Calculated properties

When Co3NiGe2 (Pm) is calculated with vdW-DF-cx, the average DOS within approximately ±0.4 eV of the Fermi level is 0.996 states/eV per atom, the spin polarization P close to the Fermi level is -16.95 % and the largest atomic spin magnetic moment is 0.504 μ_B.
When Cu3Se2Te (#156) ((0001) in-plane biaxial strain of -1%) is calculated with DFT (PBEsol), the average DOS within approximately ±0.4 eV of the Fermi level is 0.353 states/eV per atom, the energy relative to the unstrained structure is 1.872 meV per atom and the mean in-plane stress σ∥ (positive = tensile) is -1.406 GPa.
When FeGa2Te4 (P-42m) is calculated with DFT-LDA, the average DOS within approximately ±0.4 eV of the Fermi level is 0.507 states/eV per atom and the largest atomic spin magnetic moment is 2.861 μ_B.
When Al2CuIr (#65) is calculated with LAK, the average DOS within approximately ±0.4 eV of the Fermi level is 0.360 states/eV per atom.
We ran DFT (r2SCAN) on Ga2PdLi (#123) (P4/mmm-ordered, unlike-pair fraction 33%) and found that its average DOS within approximately ±0.4 eV of the Fermi level is 0.266 states/eV per atom and its energy per atom referenced to the Fm-3m atomic arrangement is 67.56 meV per atom.
We ran DFT (PBEsol) on Al2WTi (#156) and found that its average DOS within approximately ±0.4 eV of the Fermi level is 0.861 states/eV per atom.
We ran DFT (PBEsol) on ordered Zr0.25Ti1.75N (#8) ((001) in-plane biaxial strain of +2%) and found that its average DOS within approximately ±0.4 eV of the Fermi level is 0.541 states/eV per atom, its energy relative to the unstrained structure is 10.12 meV per atom and its mean in-plane stress σ∥ (positive = tensile) is 6.685 GPa.
When orthorhombic argentic fluoride (-3% strain applied along the [100] axis) is calculated with r2SCAN+D3(BJ), the average DOS within approximately ±0.4 eV of the Fermi level is 0.529 states/eV per atom and the uniaxial normal stress (compression negative) is -1.112 GPa.
We ran DFT (r2SCAN) on ZrTa3Nb4N8 (P3m1) (+1% biaxial strain in the (0001) plane) and found that its average DOS within approximately ±0.4 eV of the Fermi level is 0.227 states/eV per atom, its energy relative to the unstrained structure is 4.783 meV per atom and its mean in-plane stress σ∥ (positive = tensile) is 7.234 GPa.
We ran DFT (PBEsol) on W2NbTaO8 (#6) (+3% strain applied along the [001] axis) and found that its average DOS within approximately ±0.4 eV of the Fermi level is 0.392 states/eV per atom, its energy relative to the unstrained structure is 5.641 meV per atom and its uniaxial normal stress (compression negative) is 5.700 GPa.
We ran DFT (PBEsol) on V2NbHfO8 (#3) (NSP calculation) (remark: doubtful) and found that its average DOS within approximately ±0.4 eV of the Fermi level is 0.779 states/eV per atom.
We ran DFT (r2SCAN) on ordered W0.125Mo0.875N (#10) and found that its average DOS within approximately ±0.4 eV of the Fermi level is 0.378 states/eV per atom.
When molybdenum (Mo) (#139) is calculated with WC, the average DOS within approximately ±0.4 eV of the Fermi level is 0.952 states/eV per atom.
When Ta6AlSiC4 (P-6m2) is calculated with PBEsol+SOC, the average DOS within approximately ±0.4 eV of the Fermi level is 0.327 states/eV per atom.
We ran DFT (PBE) on Zr4Co7Ge6 (Im-3m) (+3% uniaxial strain along [001], other dimensions held) and found that its average DOS within approximately ±0.4 eV of the Fermi level is 0.577 states/eV per atom, its energy relative to the unstrained structure is 10.26 meV per atom and its uniaxial normal stress (compression negative) is 7.492 GPa.
We ran WC on SnCoAg2 (#6) (NSP calculation) and found that its average DOS within approximately ±0.4 eV of the Fermi level is 0.762 states/eV per atom.